Simulation summary

- VNbO₄ (space group F222): SevenNet-l3i5 (machine-learned potential) (remark: doubtful: the cell and its end members may not have kept one structure) energy of mixing from NbO2 and VO2 in the I41/amd structure -157.5 meV/atom